First-principles data

gas-phase dissociation Mo(tBu)F5 → MoF5 + tBu
functional: B2GP-PLYP-D3(BJ)//ωB97X-D3(BJ)
remark: not checked against measurements
bond strength (BDE, 0 K): 1.08 eV

incorporated water (one molecule, as H2O or two hydroxyls) in amorphous In-Ga-Zn-O with [In]:[Ga]:[Zn] = 10:1:1, at a site beside a void where it rests at charge 0 as two hydroxyls, with O bonded to In at 2.26 Å, In at 2.32 Å, In at 2.33 Å, and O bonded to In at 2.15 Å, In at 2.18 Å, Fermi level at the conduction band minimum, against water vapour
functional: HISS
remark: a learned potential made the glass; not checked against measurements, and a related check on crystals missed; without dispersion; one site in one model
energy required to form the defect in charge state 0: -1.40 eV

the reaction Mo(CH3)Cl3* → MoCl3* + CH3* on Mo(111)
functional: harmonic transition-state theory on rev-vdW-DF2
remark: this method missed its lab check on barriers; only an estimate, as no saddle converged; further bonds break past the saddle
log10 of the rate constant of the forward reaction in s⁻¹ at 200 °C: 12.9
log10 of the rate constant of the forward reaction in s⁻¹ at 300 °C: 12.9
log10 of the rate constant of the forward reaction in s⁻¹ at 400 °C: 12.9
log₁₀(k_−1/s⁻¹), reverse step, per site with θ = 1 for each reacting adsorbate, T = 300 °C: 7.5

gas-phase ion-pair formation e⁻ + V(NEtMe)4 → V(NEtMe)3⁻ + NEtMe⁺ (rearranged) + e⁻
functional: B2GP-PLYP-D3(BJ)//ωB97X-D3(BJ)
remark: not checked against measurements
0 K thermochemical threshold energy: 7.90 eV

180° ferroelectric domain wall lying in the (21-30) plane of wurtzite BN, an IDB* broken by a kink at every 2.5 cells, which steps forward by shifting these kinks along, with both directions across the polar axis strained by -2%
functional: LDA on r2SCAN+rVV10 geometries
remark: not checked against measurements
domain wall energy: 1076.0 mJ/m²
domain-wall migration barrier per unit area: 682.5 mJ/m²

elementary step SiF3I* + * → SiF3* + I* on NiSi2(111) with Si termination
functional: r2SCAN+rVV10//rev-vdW-DF2
remark: the same calculation in rev-vdW-DF2 missed its lab check
activation energy from the adsorbed reactant: 0.42 eV
transition-state level on the energy profile, with the gas-phase reactant as zero: 0.05 eV

the second intermediate in the aqueous cleavage of the Si-O bond of Si(OSiH3)2Cl-OSiH3 (a cluster model of SiO2) by water (helped by H3PO4), 3 further explicit waters, etchant at 1 mol/L, associative path; at this point: adduct
functional: ωB97M-V/SMD//B3LYP-D4
WBI(Si–O_leaving): 0.55
intrinsic atomic orbital (IAO) charge on the Si center: 1.79 e
IAO charge on the leaving O: -0.99 e

InGaZnO4 in the amorphous state, O atom (bonded to 1 In, 1 Ga and 1 Zn; 1.76 Å from the defect) at interstitial H (charge +1; as a hydroxyl; nearest metals Zn at 2.3 Å, Ga at 2.5 Å, Zn at 2.6 Å, Ga at 2.7 Å and Zn at 3.4 Å)
functional: r2SCAN
remark: such values missed their lab check; a learned potential made the glass
¹⁷O C_Q: 4.01 MHz
electric-field-gradient (EFG) asymmetry η: 0.42